First-principles data

| compound | space group | system | functional | remark | result |
|---|---|---|---|---|---|
| ZrTi3As2 | I4mm | (001) surface | RPBE | - | adsorption energy of Cl by RPBE -2.35 eV |
| intermetallic Mg2RuGa (0001) | P63/mmc | - | RPBE | - | adsorption energy of Cl by RPBE -1.732 eV |
| intermetallic CaIrZn3 (101) | P4/nmm | slab: large | RPBE | - | adsorption energy of Cl by RPBE -1.95 eV; adsorption energy of OH by RPBE -1.22 eV; adsorption energy of Cl less that of OH by RPBE -0.73 eV |
| Y2Co2Si2C (001) | C2/m | - | RPBE | - | adsorption energy of Cl by RPBE -2.28 eV |
| Ba2O | P4/nmm | (001) surface, slab: large | RPBE | - | adsorption energy of Cl by RPBE -2.51 eV |
| Ni4Al3Si | Im-3m | (211) surface, slab: large | RPBE | - | adsorption energy of Cl by RPBE -1.312 eV |
| intermetallic Mg5AgGa2 | I4/mcm | slab: large | RPBE | - | adsorption energy of Cl by RPBE -1.882 eV |
| B20 CoSi | - | - | RPBE | - | adsorption energy of Cl by RPBE -0.742 eV |
| intermetallic LiMgIn | P63/mmc | - | RPBE | −2.03 eV on another face | adsorption energy of Cl by RPBE -1.79 eV |
| strontium aluminum silicide (SrAl3Si) | I4mm | (001) slab, slab: large | RPBE | - | adsorption energy of Cl by RPBE -2.238 eV |
| intermetallic ZrTiZn2 (001) | P4/mmm | - | RPBE | - | adsorption energy of Cl by RPBE -2.74 eV |